Ga$_{3}$Ni$_{4}$Zn [P4/mmm, No. 123]; r2SCAN meta-GGA (remark: metallic, and in good metals electrons carry most of the heat); bulk over shear modulus 3.64; longitudinal sound speed 5.17 km/s; transverse sound speed 2.32 km/s; mean sound speed 2.61 km/s; Debye temperature 342 K; minimum lattice thermal conductivity 1.1 W/(m K)
Al$_{9}$Fe$_{2}$Y [I4$_{1}$/amd, No. 141]; r2SCAN meta-GGA; electrons per atom (filled shells, Y 4d) 2.1; band centre from the Fermi level (filled shells, Y 4d) -2.51 eV; electrons per atom (filled shells, Fe 3d) 7.1; band centre from the Fermi level (filled shells, Fe 3d) -1.80 eV; electrons per atom (filled shells, Al 3p) 2.2; band centre from the Fermi level (filled shells, Al 3p) -4.19 eV
Ge$_{2}$Pt$_{4}$Sr [P4$_{2}$/mnm, No. 136]; r2SCAN meta-GGA (remark: metallic, and in good metals electrons carry most of the heat); bulk over shear modulus 2.98; longitudinal sound speed 4.13 km/s; transverse sound speed 1.99 km/s; mean sound speed 2.24 km/s; Debye temperature 255 K; minimum lattice thermal conductivity 0.66 W/(m K)
KTlCu2Br4 [I222]; r2SCAN+rVV10; electron density of states mass 4.4 m_e; effective density of conduction states at 300 K 2.3e+20 per cm³; distance to the next conduction band 1.12 eV; hole mass 2.1 m_e; hole density of states mass 2.2 m_e; effective density of valence states at 300 K 8e+19 per cm³